1. α-quartz SiO2, C incorporated on the O sublattice, spin magnetic moments of 1 and 0 μB in charge states -1 and -2, respectively: DD-r2SCAN (remark: one vibration describes it poorly; such values missed their lab check) electron–phonon coupling strength (Huang–Rhys factor) in charge state -1, from the geometry of charge state -2 24, effective phonon energy at charge -1, -1/-2 configuration coordinate 78 meV, electron–phonon coupling strength (Huang–Rhys factor) in charge state -2, from the geometry of charge state -1 34, effective phonon energy at charge -2, -1/-2 configuration coordinate 64 meV, spectral width of the emission at T = 0 K (h⁺ capture, initial q = -2) 0.55 eV